Simulation summary

## Mg2NiZn2 (space group C2/c)
r2SCAN results
electric field gradient (EFG) V_zz at magnesium nuclei: 0.54 ×10²¹ V/m²
EFG asymmetry parameter η at the Mg site: 0.56
Mg quadrupolar coupling constant C_Q (absolute value): 2.60 MHz
max. NQR freq. (Mg): 0.739 MHz
electric field gradient (EFG) V_zz at nickel nuclei: 0.96 ×10²¹ V/m²
EFG asymmetry parameter η at the Ni site: 0.75